DFT results

[SOGGA] Zr2TiSe3Te3 in P3m1, P_Se center (site 3 of 3), 1 in every 12 substituted: density of states within about 0.4 eV of the Fermi level = 0.320 states/eV per atom